At the r²SCAN level, Cd4ZnO5 (cadmium zinc oxide) in R3m (at 8 GPa) shows a mean atomic volume of 14.5 Å^3/atom.

At the PET-MAD-S 1.6 (machine-learned potential) level, VZnGa2 in I-4m2 shows a bulk elastic modulus of 120 GPa.